Calculated properties

LuOCl (R-3m) by r²SCAN+rVV10 → magnitude of the O quadrupole coupling constant 1.01 MHz, highest nuclear quadrupole resonance frequency of oxygen 0.302 MHz, Vzz at the Cl nucleus 0.65 ×10²¹ V/m², Cl-site field-gradient asymmetry parameter 0.00, magnitude of the Cl quadrupole coupling constant 1.28 MHz, highest nuclear quadrupole resonance frequency of chlorine 0.638 MHz
CsCrGe2Cl8 (P-3) by r²SCAN+U+rVV10 → magnitude of the Cr quadrupole coupling constant 0.452 MHz, highest nuclear quadrupole resonance frequency of chromium 0.226 MHz, Vzz at the Ge nucleus -15.5 ×10²¹ V/m², Ge-site field-gradient asymmetry parameter 0.00, magnitude of the Ge quadrupole coupling constant 73.7 MHz, highest nuclear quadrupole resonance frequency of germanium 12.3 MHz
GaNi₉Sr₂ (Cmmm) by DFT (r2SCAN) → magnitude of the Ga quadrupole coupling constant 36.7 MHz, highest nuclear quadrupole resonance frequency of gallium 19.4 MHz
MoNpBaO₆ (C2) by r²SCAN+U → magnitude of the Mo quadrupole coupling constant 4.86 MHz, highest nuclear quadrupole resonance frequency of molybdenum 1.46 MHz
InBa₂AsO (P2₁/m) by r²SCAN+rVV10 → magnitude of the As quadrupole coupling constant 83.0 MHz, highest nuclear quadrupole resonance frequency of arsenic 43.1 MHz, Vzz at the O nucleus 5.92 ×10²¹ V/m², O-site field-gradient asymmetry parameter 0.22, magnitude of the O quadrupole coupling constant 3.67 MHz, highest nuclear quadrupole resonance frequency of oxygen 1.09 MHz
Ca2NiIrN2 (Pmmm) by DFT (r2SCAN) → magnitude of the Ni quadrupole coupling constant 4.76 MHz, highest nuclear quadrupole resonance frequency of nickel 2.47 MHz
NpIn₂Br₄Cl₂ (C2/m) by r²SCAN+U → magnitude of the Br quadrupole coupling constant 60.2 MHz, highest nuclear quadrupole resonance frequency of bromine 32.0 MHz, Vzz at the Cl nucleus 6.15 ×10²¹ V/m², Cl-site field-gradient asymmetry parameter 0.33, magnitude of the Cl quadrupole coupling constant 12.1 MHz, highest nuclear quadrupole resonance frequency of chlorine 6.18 MHz
ZnRuGe₄ (I4/mcm) by DFT (r2SCAN) → magnitude of the Ge quadrupole coupling constant 22.9 MHz, highest nuclear quadrupole resonance frequency of germanium 3.68 MHz